Calculated properties

Measurements on AlAs (F-43m) find an ionisation energy of 6 eV.
Q: What does DFT (PBE) give for the wurtzite aluminum arsenide (10$\bar{1}$0) surface (film thickness 14.0 Å)?
A: The ionization potential is 5.31 eV.

Task: estimate the DFT (PBE) result for the zircon-type hafnium silicate (110) surface (film thickness 7.0 Å).
Answer: ionization potential 7.84 eV

Task: estimate the DFT (r2SCAN) result for a neutral tungsten vacancy defect (VW) in a sheet of S1 Se1 W1 (36-atom supercell) (remark: doubtful).
Answer: ionization potential 5.06 eV

Q: What does hybrid DFT (HSE06) give for the (11-20) surface of HgCdSTe (space group P3m1) (6.6 Å film)?
A: The ionization potential is 6.09 eV.

Q: What does DFT (r2SCAN) give for the orthorhombic Pt1 Se4 Sn1 (110) surface (space group Imma) (film thickness 5.4 Å)?
A: The ionization potential is 5.50 eV.

Task: estimate the DFT (PBEsol) result for a two-dimensional (2D) nanosheet of monoclinic Ge2 Se1 Te1 (space group P2$_1$/m) (layer number N = 1).
Answer: ionization potential 4.48 eV

Task: estimate the DFT (PBE) result for a neutral germanium antisite on the tellurium site (GeTe) in a sheet of GaGeTe (gallium germanium telluride) (24-atom supercell) (remark: doubtful).
Answer: ionization potential 4.86 eV

Q: What does DFT (PBE) give for the (10-10) surface of α-AlF3 (space group R-3c) (5.7 Å film)?
A: The ionization potential is 9.95 eV.